Calculated properties

RPBE predicts that the (013) surface plane of MgPdPt in Pnma has a RPBE energy of CH4 fragments coadsorbed on neighboring sites of 0.53 eV.
r2SCAN+rVV10 gives CrW3O12 in P1 (no spin) a ρ_calc of 6.74 g cm⁻³ and an E_coh per atom of 6.06 eV/atom.
r2SCAN+rVV10 gives the (011) surface plane of AuCd-type MoPt a work function Φ of 4.89 eV.
VASP (PBEsol) predicts that zinc-doped GaAs containing 32 mol% AlAs, with a dopant concentration of 10^17.5 cm⁻³, grown at 425 °C and anion share 0 (remark: an upper limit) has a log10 of the number of compensating elementary charges per cm³ of 12.
r²SCAN gives VRe2Si2 in I4/mmm a theoretical E_gap of 0.00 eV.
Our DFT code (r2SCAN) gives WS2 incorporating 25% MoS2 and 10^20.62 niobium atoms per cm³, grown at 1000 °C with anion share 1 under a hydrogen pressure of 10^−4 bar and subsequently heat-treated at 675 °C (remark: hydrogen from H2 or its compound with the anion, whichever gives it the lower chemical potential; in holes, at the solubility limit) a log₁₀ of the upper limit on doping in cm⁻³ of 20.63.
r2SCAN+rVV10 gives Sn2GeTe2Se in P3m1 a theoretical minimum vertical gap between the valence and conduction bands of 0.40 eV.
r2SCAN+rVV10 predicts that Cd4SiS6 in Cc has a ρ_calc of 4.42 g cm⁻³, a decomposition energy ΔE_d (compound minus competing phases) of -18 meV atom⁻¹ and an E_coh per atom of 3.40 eV/atom. Experiment gives Cd4SiS6 (Cc) a density of 4.41 g/cm³ (monoclinic, direct density measurement).
PBE barriers and bonds in kinetic Monte Carlo gives Rh deposited on Rh(100) at 490 K at a rate of 0.003 ML/s a decimal logarithm of the island density per square centimetre of 12.51 and an uncoated seed fraction at a nominal thickness of 1 ML of 14.2 %.
r2SCAN+rVV10 predicts that In3SnBr5 in P21/m has a heat of formation of -0.75 eV/atom.
r²SCAN predicts that YRhSb in F-43m has a heat of formation of -1.05 eV/atom.
r²SCAN gives RuIrP in P4/nmm a ρ_calc of 12.74 g cm⁻³, an E_coh per atom of 6.02 eV/atom and a density of states at the Fermi level of 0.728 per eV per atom.
optB86b-vdW gives Lu3PtTeI2 in R3m a net magnetization of 0.00 μB/atom.
GGA-PBE gives the (001) surface plane of CaRh2As2 in I4/mmm an E_surf of 0.56 J/m^2.
HSE with spin-orbit coupling, exact exchange interpolated by composition predicts that GaInAsSb under −2% strain has an intervalley separation from Γ to the lowest X or L valley of 0.169 eV.
r2SCAN+rVV10 predicts that Ag2SiSe3 in Cmc21 has a mean atomic volume of 24.2 Å³ per atom.